Calculated properties

PBEsol predicts that CdSiCS in P3m1 has a lattice constant a of 3.333 Å, a lattice constant c of 6.425 Å, a density of 4.959 g/cm³ and a mean distance to the nearest neighbour of 2.083 Å. PBEsol predicts that δ-WN (-1.6% biaxial strain in the (0001) plane) has a lattice constant a of 2.797 Å, a lattice constant c of 2.918 Å, a density of 16.61 g/cm³, a mean distance to the nearest neighbour of 2.177 Å, a shortest distance from W to its first shell of neighbours of 2.177 Å and a longest distance from W to its first shell of neighbours of 2.177 Å. When unstrained WN (delta, hexagonal, P-6m2) is measured, a = 2.893, c = 2.826 Å. When unstrained WN (hexagonal, P-6m2) is measured, the density is 15940 kg/m³.